[r2SCAN+U] Ca2TiNbO6 [P21/m]: average Bader volume of Ca = 11.5 Å^3, average Bader volume of Ti = 8.0 Å^3, average Bader volume of Nb = 8.8 Å^3, average Bader volume of O = 13.2 Å^3